Calculated properties

According to HSE06 on r2SCAN geometries, an In atom (bonded to 5 O; 2.99 Å from the defect) at interstitial H (charge -1; as H on metal; nearest metals In at 1.7 Å, In at 3.0 Å, Ga at 3.2 Å, In at 3.3 Å and Zn at 3.6 Å) in a-InGaZnO4 at a low density of 4.75 g/cm³ (remark: such values missed their lab check, which had only other elements; a learned potential made the glass; usually not the lowest form at this charge) has a quadrupole coupling C_Q of ¹¹⁵In of -316 MHz.